{"compound": "monoclinic IrPt2Te6", "space_group": "C2/m", "method": "r2SCAN+rVV10", "Pt 5d PDOS per atom integrated over occupied states": 8.9, "DOS-weighted average of E − EF over occupied Pt 5d states [eV]": -4.09, "Ir 5d PDOS per atom integrated over occupied states": 8.1, "DOS-weighted average of E − EF over occupied Ir 5d states [eV]": -2.74, "Te 5s PDOS per atom integrated over occupied states": 1.9, "DOS-weighted average of E − EF over occupied Te 5s states [eV]": -11.58}
{"compound": "VOF2", "space_group": "P1", "method": "r2SCAN+U", "V 3d PDOS per atom integrated over occupied states": 2.9, "V 3d-band center vs. VBM (occupied states) [eV]": -3.48, "O 2p PDOS per atom integrated over occupied states": 4.6, "O 2p-band center vs. VBM (occupied states) [eV]": -3.50, "F 2p PDOS per atom integrated over occupied states": 5.6, "F 2p-band center vs. VBM (occupied states) [eV]": -4.70}
{"compound": "orthorhombic Y3Ba2Si2O8F5", "space_group": "Pba2", "method": "r²SCAN", "Ba 5p PDOS per atom integrated over occupied states": 5.9, "Ba 5p-band center vs. VBM (occupied states) [eV]": -10.11, "Y 4d PDOS per atom integrated over occupied states": 1.1, "Y 4d-band center vs. VBM (occupied states) [eV]": -3.25, "Si 3p PDOS per atom integrated over occupied states": 0.9, "Si 3p-band center vs. VBM (occupied states) [eV]": -3.52}
{"compound": "triclinic C9H7IN2O", "space_group": "P-1", "method": "r2SCAN+rVV10", "C 2p PDOS per atom integrated over occupied states": 2.7, "C 2p-band center vs. VBM (occupied states) [eV]": -5.08, "H 1s PDOS per atom integrated over occupied states": 0.6, "H 1s-band center vs. VBM (occupied states) [eV]": -5.73, "O 2p PDOS per atom integrated over occupied states": 4.6, "O 2p-band center vs. VBM (occupied states) [eV]": -3.14}
{"compound": "cubic Sn2Zr6C", "space_group": "Fm-3m", "method": "r²SCAN", "Zr 4d PDOS per atom integrated over occupied states": 3.1, "DOS-weighted average of E − EF over occupied Zr 4d states [eV]": -1.80, "Sn 5s PDOS per atom integrated over occupied states": 1.3, "DOS-weighted average of E − EF over occupied Sn 5s states [eV]": -8.09, "Sn 5p PDOS per atom integrated over occupied states": 3.1, "DOS-weighted average of E − EF over occupied Sn 5p states [eV]": -2.91}
{"compound": "tetragonal In2CdCsCl5", "space_group": "I4/mcm", "method": "r2SCAN+rVV10", "In 5p PDOS per atom integrated over occupied states": 0.8, "Cl 3p PDOS per atom integrated over occupied states": 5.6, "Cl 3p-band center vs. VBM (occupied states) [eV]": -2.86}
{"compound": "monoclinic Ga4Mg7La3", "space_group": "C2/m", "method": "r²SCAN", "Ga 4p PDOS per atom integrated over occupied states": 3.2, "DOS-weighted average of E − EF over occupied Ga 4p states [eV]": -1.70}
{"compound": "tetragonal Pt7ScGe2", "space_group": "I4/mmm", "method": "r²SCAN", "Sc 3d PDOS per atom integrated over occupied states": 1.8, "DOS-weighted average of E − EF over occupied Sc 3d states [eV]": -3.11, "Pt 5d PDOS per atom integrated over occupied states": 9.0, "DOS-weighted average of E − EF over occupied Pt 5d states [eV]": -3.48, "Ge 4s PDOS per atom integrated over occupied states": 1.4, "DOS-weighted average of E − EF over occupied Ge 4s states [eV]": -10.13}
{"compound": "tetragonal Ga2Ag2Ca", "space_group": "P4/nmm", "method": "r²SCAN", "Ag 4d PDOS per atom integrated over occupied states": 9.7, "DOS-weighted average of E − EF over occupied Ag 4d states [eV]": -5.38, "Ga 4s PDOS per atom integrated over occupied states": 1.4, "DOS-weighted average of E − EF over occupied Ga 4s states [eV]": -6.31, "Ga 4p PDOS per atom integrated over occupied states": 2.6, "DOS-weighted average of E − EF over occupied Ga 4p states [eV]": -2.59}
{"compound": "monoclinic cesium hexafluoroscandate", "space_group": "P21/c", "method": "r²SCAN", "Cs 5p PDOS per atom integrated over occupied states": 5.9, "Cs 5p-band center vs. VBM (occupied states) [eV]": -4.63, "Sc 3d PDOS per atom integrated over occupied states": 1.0, "Sc 3d-band center vs. VBM (occupied states) [eV]": -1.38, "F 2p PDOS per atom integrated over occupied states": 5.7, "F 2p-band center vs. VBM (occupied states) [eV]": -0.77}
{"compound": "tetragonal RuAc2O5", "space_group": "I4/m", "method": "r²SCAN", "O 2p PDOS per atom integrated over occupied states": 4.7, "O 2p-band center vs. VBM (occupied states) [eV]": -2.40}
{"compound": "triclinic C17H15NO", "space_group": "P-1", "method": "r2SCAN+rVV10", "C 2p PDOS per atom integrated over occupied states": 2.8, "C 2p-band center vs. VBM (occupied states) [eV]": -5.08, "H 1s PDOS per atom integrated over occupied states": 0.7, "H 1s-band center vs. VBM (occupied states) [eV]": -6.15, "O 2p PDOS per atom integrated over occupied states": 4.6, "O 2p-band center vs. VBM (occupied states) [eV]": -4.00}
{"compound": "orthorhombic copper germanium sulfide", "space_group": "Imm2", "method": "r²SCAN", "Cu 3d PDOS per atom integrated over occupied states": 9.7, "DOS-weighted average of E − EF over occupied Cu 3d states [eV]": -2.36, "Ge 4s PDOS per atom integrated over occupied states": 1.3, "DOS-weighted average of E − EF over occupied Ge 4s states [eV]": -10.88, "Ge 4p PDOS per atom integrated over occupied states": 2.1, "S 3p PDOS per atom integrated over occupied states": 4.7}
{"compound": "trigonal InAgPtBa6", "space_group": "P312", "method": "r²SCAN", "Ba 5p PDOS per atom integrated over occupied states": 6.0, "DOS-weighted average of E − EF over occupied Ba 5p states [eV]": -14.60, "Pt 5d PDOS per atom integrated over occupied states": 9.5, "DOS-weighted average of E − EF over occupied Pt 5d states [eV]": -3.16, "Ag 4d PDOS per atom integrated over occupied states": 9.9, "DOS-weighted average of E − EF over occupied Ag 4d states [eV]": -5.25}
{"compound": "RuMo2Se4", "space_group": "P-1", "method": "r²SCAN", "Ru 4d PDOS per atom integrated over occupied states": 7.0, "Ru 4d-band center vs. VBM (occupied states) [eV]": -2.93, "Mo 4d PDOS per atom integrated over occupied states": 5.1, "Mo 4d-band center vs. VBM (occupied states) [eV]": -2.80, "Se 4p PDOS per atom integrated over occupied states": 4.3, "Se 4p-band center vs. VBM (occupied states) [eV]": -3.24}
{"compound": "monoclinic neodymium hydroxychloride", "space_group": "P21/m", "method": "r²SCAN", "Cl 3p PDOS per atom integrated over occupied states": 5.5, "Cl 3p-band center vs. VBM (occupied states) [eV]": -1.44}
{"compound": "BaEuCu2Sb2", "space_group": "P-3m1", "method": "r2SCAN+rVV10", "Ba 5p PDOS per atom integrated over occupied states": 6.0, "DOS-weighted average of E − EF over occupied Ba 5p states [eV]": -14.20, "Eu 5d PDOS per atom integrated over occupied states": 1.7, "Eu 4f PDOS per atom integrated over occupied states": 6.9, "DOS-weighted average of E − EF over occupied Eu 4f states [eV]": -0.33, "Cu 3d PDOS per atom integrated over occupied states": 9.8}
{"compound": "rhombohedral MnZrB2O6", "space_group": "R-3", "method": "r2SCAN+U", "Mn 3d PDOS per atom integrated over occupied states": 5.1, "Mn 3d-band center vs. VBM (occupied states) [eV]": -2.03, "Zr 4d PDOS per atom integrated over occupied states": 1.7, "Zr 4d-band center vs. VBM (occupied states) [eV]": -4.75, "B 2p PDOS per atom integrated over occupied states": 1.0, "B 2p-band center vs. VBM (occupied states) [eV]": -5.65}
{"compound": "cubic GaAuCuMn", "space_group": "F-43m", "method": "r²SCAN", "Ga 4s PDOS per atom integrated over occupied states": 1.4, "DOS-weighted average of E − EF over occupied Ga 4s states [eV]": -7.28, "Ga 4p PDOS per atom integrated over occupied states": 2.9, "DOS-weighted average of E − EF over occupied Ga 4p states [eV]": -3.92}
{"compound": "trigonal Ta4Eu5O15", "space_group": "P-3m1", "method": "r²SCAN", "O 2p PDOS per atom integrated over occupied states": 4.9, "DOS-weighted average of E − EF over occupied O 2p states [eV]": -5.79}
{"compound": "monoclinic PuTl2Se3", "space_group": "P21/m", "method": "r2SCAN+rVV10", "Tl 6s PDOS per atom integrated over occupied states": 1.9, "Tl 6s-band center vs. VBM (occupied states) [eV]": -4.21, "Tl 6p PDOS per atom integrated over occupied states": 1.0, "Pu 6d PDOS per atom integrated over occupied states": 2.3, "Pu 5f PDOS per atom integrated over occupied states": 5.1, "Pu 5f-band center vs. VBM (occupied states) [eV]": -1.51}
{"compound": "tetragonal Ni7MgAs2", "space_group": "I4/mmm", "method": "r²SCAN", "Ni 3d PDOS per atom integrated over occupied states": 8.9, "DOS-weighted average of E − EF over occupied Ni 3d states [eV]": -1.87, "As 4s PDOS per atom integrated over occupied states": 1.6, "DOS-weighted average of E − EF over occupied As 4s states [eV]": -12.77, "As 4p PDOS per atom integrated over occupied states": 3.9, "DOS-weighted average of E − EF over occupied As 4p states [eV]": -5.28}
{"compound": "rhombohedral Bi3SbTe6", "space_group": "R-3m", "method": "r2SCAN+rVV10", "Te 5s PDOS per atom integrated over occupied states": 1.9, "Te 5s-band center vs. VBM (occupied states) [eV]": -10.96, "Te 5p PDOS per atom integrated over occupied states": 4.3, "Te 5p-band center vs. VBM (occupied states) [eV]": -2.46}
{"compound": "tetragonal IrYSbO", "space_group": "P4/nmm", "method": "r²SCAN", "Y 4d PDOS per atom integrated over occupied states": 1.4, "DOS-weighted average of E − EF over occupied Y 4d states [eV]": -5.25, "Ir 5d PDOS per atom integrated over occupied states": 8.2, "DOS-weighted average of E − EF over occupied Ir 5d states [eV]": -3.42, "Sb 5s PDOS per atom integrated over occupied states": 1.6, "DOS-weighted average of E − EF over occupied Sb 5s states [eV]": -10.75}
{"compound": "rhombohedral Al6CuPdBa2", "space_group": "R-3m", "method": "r²SCAN", "Al 3p PDOS per atom integrated over occupied states": 2.4, "DOS-weighted average of E − EF over occupied Al 3p states [eV]": -3.00}
{"compound": "BaLa2Ni", "space_group": "R-3m", "method": "r²SCAN", "Ni 3d PDOS per atom integrated over occupied states": 8.8, "DOS-weighted average of E − EF over occupied Ni 3d states [eV]": -2.44}
{"compound": "cubic Mn4WV", "space_group": "F-43m", "method": "r²SCAN", "V 3d PDOS per atom integrated over occupied states": 3.9, "DOS-weighted average of E − EF over occupied V 3d states [eV]": -1.66, "W 5d PDOS per atom integrated over occupied states": 5.1, "DOS-weighted average of E − EF over occupied W 5d states [eV]": -2.50, "Mn 3d PDOS per atom integrated over occupied states": 5.8, "DOS-weighted average of E − EF over occupied Mn 3d states [eV]": -2.64}
{"compound": "orthorhombic InY2La", "space_group": "Immm", "method": "r²SCAN", "In 5s PDOS per atom integrated over occupied states": 1.2, "DOS-weighted average of E − EF over occupied In 5s states [eV]": -5.55, "In 5p PDOS per atom integrated over occupied states": 2.2, "DOS-weighted average of E − EF over occupied In 5p states [eV]": -1.64}
{"compound": "orthorhombic Ga2Zn3Sc3", "space_group": "Cmcm", "method": "r²SCAN", "Ga 4p PDOS per atom integrated over occupied states": 3.2, "DOS-weighted average of E − EF over occupied Ga 4p states [eV]": -2.65}
{"compound": "triclinic U3CuO10", "space_group": "P-1", "method": "r2SCAN+U", "Cu 3d PDOS per atom integrated over occupied states": 9.1, "Cu 3d-band center vs. VBM (occupied states) [eV]": -3.31, "U 6d PDOS per atom integrated over occupied states": 1.6, "U 6d-band center vs. VBM (occupied states) [eV]": -3.68, "U 5f PDOS per atom integrated over occupied states": 2.5, "U 5f-band center vs. VBM (occupied states) [eV]": -2.30}
{"compound": "tetragonal Pd5Ni", "space_group": "P4/mmm", "method": "r²SCAN", "Ni 3d PDOS per atom integrated over occupied states": 8.7, "DOS-weighted average of E − EF over occupied Ni 3d states [eV]": -2.18, "Pd 4d PDOS per atom integrated over occupied states": 9.3, "DOS-weighted average of E − EF over occupied Pd 4d states [eV]": -2.68}
{"compound": "hexagonal Pd6GeSi2", "space_group": "P-62m", "method": "r²SCAN", "Pd 4d PDOS per atom integrated over occupied states": 9.3, "DOS-weighted average of E − EF over occupied Pd 4d states [eV]": -3.54, "Ge 4s PDOS per atom integrated over occupied states": 1.4, "DOS-weighted average of E − EF over occupied Ge 4s states [eV]": -9.59, "Ge 4p PDOS per atom integrated over occupied states": 2.8, "DOS-weighted average of E − EF over occupied Ge 4p states [eV]": -4.42}